Simulation summary

Task: estimate the PET-OMat-S+D3(BJ) (machine-learned potential) result for C8H7BrO2 [P-1] (at 2 GPa) (remark: without LO-TO splitting).
Answer: maximum zone-center phonon frequency (no LO-TO splitting) 3172 cm⁻¹

Q: What does PBEsol give for Co9B2Ge4 [I-42m] (+3% axial strain in the [001] direction)?
A: The total magnetic moment per atom is 0.31 μB per atom.

Task: estimate the r2SCAN+D3(BJ) result for TeSe3O8 [Pm] (+1% axial strain in the [010] direction).
Answer: maximum first-shell Se–neighbour separation r_max 1.825 angstrom and mean transverse normal strain -0.180 %

Task: estimate the PBEsol result for Fe3Ni intermetallic [R-3m].
Answer: bulk elastic modulus 189 GPa

Task: estimate the PET-OMat-S (machine-learned potential) result for MoTi3Si4C8 [R3m].
Answer: formation enthalpy -0.02 eV atom⁻¹

Q: What does r2SCAN+D3(BJ)-ATM give for Pd8Sn3 [C2/m]?
A: The cell volume per atom is 16.1 Å³ per atom.

Task: estimate the LDA result for V5Pd intermetallic [P4/mmm] (remark: doubtful: it includes the strain energy of another functional's geometry).
Answer: formation enthalpy -0.07 eV atom⁻¹

Task: estimate the PBEsol result for the magnesium cadmium tin sulfide Mg4CdSnS6 [P2/m].
Answer: lowest zone-center optical phonon frequency (negative if imaginary) 66.79 cm⁻¹, ε∞ (isotropic average) 7.868 and zero-frequency electronic refractive index (directional average) 2.805

Q: What does HSE06 give for Ru2CaBSi2 [P4/mmm]?
A: The calculated electronic band gap is 0.00 eV.

Task: estimate the r2SCAN result for the tantalum niobium nitride Ta5Nb3N8 [Amm2].
Answer: bulk elastic modulus 349 GPa

Task: estimate the HSE06 result for beta-CrRbCl3 [C2/m].
Answer: total magnetic moment per atom 0.80 μB per atom

Task: estimate the r2SCAN+rVV10 result for MgMnCoPt intermetallic [F-43m].
Answer: formation enthalpy -0.38 eV atom⁻¹

Task: estimate the PBEsol result for TiCoRhSi [Cmmm] (+2% biaxial strain in the (001) plane).
Answer: density of states within about 0.4 eV of the Fermi energy 0.645 states/eV per atom, strain energy 13.36 meV/atom and avg. in-plane stress (+ = tension) 8.587 GPa

Task: estimate the PBEsol result for the scandium iron cobalt carbide ScFe2CoC [P4/mmm].
Answer: calculated electronic band gap 0.00 eV

Q: What does HSE06 give for the zirconium tungsten titanium carbide Zr2WTi2C5 [R-3m] (ordering with R-3m symmetry, 25% of pairs unlike)?
A: The calculated electronic band gap is 0.00 eV.

Q: What does SevenNet-l3i5 (machine-learned potential) give for BaAg2Sn3 intermetallic [P6/mmm]?
A: The formation enthalpy is -0.31 eV atom⁻¹.

Task: estimate the r2SCAN result for LaFe4Al8 intermetallic [I4/mmm] (at 5 GPa).
Answer: density of states within about 0.4 eV of the Fermi energy 0.494 states/eV per atom, electron spin polarization in an energy window around EF -41.17 %, shear modulus (VRH average) 92.05 GPa, VRH-averaged elastic modulus E 224.0 GPa, C11 303.2 GPa and C12 36.31 GPa

Q: What does PET-OMat-S (machine-learned potential) give for Sc4Ru [I4/m]?
A: The lowest zone-center optical phonon frequency (negative if imaginary) is 81.04 cm⁻¹.

Task: estimate the PBEsol result for HfTiIn4Al6 intermetallic [I-42m] (remark: without LO-TO splitting).
Answer: maximum zone-center phonon frequency (no LO-TO splitting) 298 cm⁻¹

Task: estimate the HSE06+D3(BJ) result for AuI [Cmcm].
Answer: calculated minimum direct band gap 3.237 eV, shear modulus (VRH average) 8.94 GPa, VRH-averaged elastic modulus E 22.79 GPa and Poisson's ratio (Hill) 0.274

Task: estimate the LDA result for Cu2ZnGeS4 [Ama2] (remark: doubtful: it includes the strain energy of another functional's geometry).
Answer: formation enthalpy -0.44 eV atom⁻¹

Task: estimate the PBEsol+DMFT result for the cesium manganese antimonide CsMnSb [P4/nmm].
Answer: largest long-lived d-shell local moment in the paramagnetic state 4.668 Bohr magnetons and max. d-shell μ_inst 4.706 Bohr magnetons

Task: estimate the PET-OMat-S (machine-learned potential) result for MnFe2In3 intermetallic [Cmmm].
Answer: bulk elastic modulus 74 GPa

Task: estimate the B1WC result for the hafnium ruthenium bromide HfRuBr6 [P-31m].
Answer: calculated electronic band gap 2.83 eV

Q: What does SOGGA give for RuNiPtIn [F-43m] (remark: without LO-TO splitting)?
A: The maximum zone-center phonon frequency (no LO-TO splitting) is 207 cm⁻¹.

Task: estimate the r2SCAN+rVV10 result for C22H24O4 [P-1] (remark: doubtful: the cell isn't fully relaxed).
Answer: average electron effective mass 3.45 m_0

Q: What does MACE-MPA-0 (machine-learned potential) give for GeZrO3 [R3m]?
A: The formation enthalpy is -2.56 eV atom⁻¹.

Task: estimate the HSE06 result for the scandium silver molybdenum oxide ScAgMo2O8 [P-3m1] (remark: doubtful).
Answer: directional harmonic mean hole mass ⟨1/mh*⟩⁻¹ 7.789 m_0

Q: What does PBEsol+SOC give for the ruthenium iron phosphide RuFeP2 [P2_1/m] (+1% isotropic strain within the (001) plane)?
A: The density of states within about 0.2 eV of the Fermi energy is 0.492 states/eV per atom, the largest single-site spin moment (m_max) is 0.308 Bohr magnetons and the largest magnitude of the atomic orbital moment μL is 0.003 Bohr magnetons.

Q: What does PBEsol give for CrCu2GeSe4 [I-42m] (+1.5% isotropic strain within the (001) plane)?
A: The cell volume per atom is 21.8 Å³ per atom.

Q: What does r2SCAN+rVV10 give for C5As4 [R3c]?
A: The calculated electronic band gap is 2.06 eV.

Task: estimate the DD-r2SCANH result for Ba4AsCl5 [Immm] (at the lattice parameters of Ba4AsBr5).
Answer: calculated electronic band gap 3.37 eV